Computed values

Task: estimate the r2SCAN meta-GGA result for a Zn atom (bonded to 4 O; 4.00 Å from the defect) at an O vacancy (charge 0; the missing O was bonded to 1 In, 1 Ga and 2 Zn; nearest metals In at 1.7 Å, Zn at 1.9 Å, Zn at 2.1 Å, Ga at 2.6 Å and In at 3.3 Å) in InGaZnO4 with an amorphous structure (remark: such values missed their lab check; a learned potential made the glass).
Answer: quadrupole coupling C_Q of ⁶⁷Zn 16.1 MHz and field-gradient asymmetry η 0.33